First-principles data

compound; symmetry; case; theory; remark; result
K2MgSnSe4; I-4, no. 82; -; r2SCAN meta-GGA; -; formation energy -1.15 eV/atom
Sn5Ge4Pb3; Cm, no. 8; -; N12; -; density of states within about 0.4 eV of the Fermi level 0.229 states/eV per atom
VW; Cmmm, no. 65; -; DFT (PBEsol); -; volume 14.4 Å³/atom
Sb2SnSe5; P1, no. 1; -0.8% biaxial strain in the (001) plane; rVV10; without LO-TO splitting; highest zone-center phonon 225 cm-1
InAl2GaN2Sb2; Pm, no. 6; -; r2SCAN meta-GGA; -; "density 5.382 g/cm³; mean distance to the nearest neighbour 2.159 Å; lattice constant a 6.065 Å; lattice constant b 3.866 Å; lattice constant c 6.713 Å; β of the conventional cell 90.89 °"
NbAg2; P6/mmm, no. 191; -; HSE06 hybrid DFT; -; volume 17.1 Å³/atom
SnLa2TiO6; P21/c, no. 14; -; r²SCAN+rVV10; doubtful: it includes the strain energy of another functional's geometry; formation energy -3.10 eV/atom
Ga2Se2Te; I41md, no. 109; -; DFT (PBEsol); -; "lowest optical phonon at the zone centre (negative if imaginary) 38.77 cm⁻¹; mean lattice thermal conductivity at 300 K 1.588 W/(m K); lattice thermal conductivity across the c axis at 300 K 1.629 W/(m K); lattice thermal conductivity along the c axis at 300 K 1.506 W/(m K); mean lattice thermal conductivity at 300 K with a single isotope of each element 1.604 W/(m K)"